DFT results

compound	system	functional	remark	overall reaction energy per atom removed [eV]
(100) crystal plane of beta-phase ZrF4, as a surface	reaction Zr* + 4 F* + 2 HCOOH(g) → Zr vacancy + ZrF2(HCOO)2(g) + 2 HF(g) at a top Zr atom (originally bonded to 6 F), 1.54 nm² cell	r2SCAN+rVV10	this method missed its lab check on which materials etch	3.83
fluorinated α-Al2O3 (0001) surface with an F coverage of 10.2 nm⁻²	reaction Al* + 3 F* + 2 HBr(g) → Al vacancy + AlFBr2(g) + 2 HF(g) at a top Al atom (originally bonded to 3 F and 3 O), in a rebuilt form of the surface, 1.37 nm² cell	HSE06-D3(BJ)//r2SCAN+rVV10	r2SCAN+rVV10 missed its lab check on which materials etch; the starting site has a lower form; the surface has many rebuilt forms, and lower ones may exist	4.81
(11-20) surface of α-AlF3	reaction Al* + 3 F* + 2 HCl(g) → Al vacancy + AlFCl2(g) + 2 HF(g) at a top Al atom (originally bonded to 5 F), 1.39 nm² cell	r2SCAN+rVV10	this method missed its lab check on which materials etch	4.72